DFT results

clean Mo(110) surface, one impact of a neutral 75 eV Ar atom, arriving at 90° to the surface plane, directed at a point 0.1 Å from the highest molybdenum atom, line of approach 0.10 Å from top Mo and 1.47 Å from Mo 2.1 Å down from the top, target at 0 K, depths beneath the host's outermost atom, negative toward the vacuum; r2SCAN molecular dynamics (remark: one trajectory, not a mean); gain in potential energy (at 682.9 fs): 12.15 eV